First-principles data

HSE06 gives a neutral B interstitial in Al5Ge (Cmmm) (36-atom cell, Ge-rich) (remark: doubtful: it includes the strain energy of another functional's geometry) a defect formation energy of 1.01 eV.
r²SCAN+SOC predicts that B substituting for C (site 2 of 6) in Al4Hf2ZrC6 (R3m) (1 in 24) has a mean density of states in a window of roughly ±0.4 eV centred on EF of 0.128 states/eV per atom.
PBEsol gives a neutral Ge vacancy (site 1 of 2) in HfTiGe2O8 (Imm2) (24-atom cell) a total magnetization of the cell of 3.942 Bohr magnetons and a largest local spin magnetic moment μ_spin of 0.549 Bohr magnetons.
GW (G₀W₀@r²SCAN) predicts that Y2GeO5 (C2/c, #15) has a calculated widest DOS gap near the Fermi level EF of 6.091 eV and a calculated energy separation between the highest filled and lowest empty states of 6.091 eV.
HSE06 gives wolframite-type InVO4 (P2/c) a calculated Eg^dir of 3.108 eV.
r2SCAN gives a substitutional Mo impurity at the Ti site in Ti2NbSn (P4/mmm, #123) (1 of 16 replaced) a mean density of states in a window of roughly ±0.4 eV centred on EF of 0.765 states/eV per atom.
LDA gives TiMnPtAl (F-43m, #216) a calculated energy separation between the highest filled and lowest empty states of 0.159 eV.
HSE06 predicts that MgZn3S2Te2 (Pm, #6) has a calculated widest DOS gap near the Fermi level EF of 1.638 eV and a calculated energy separation between the highest filled and lowest empty states of 1.638 eV.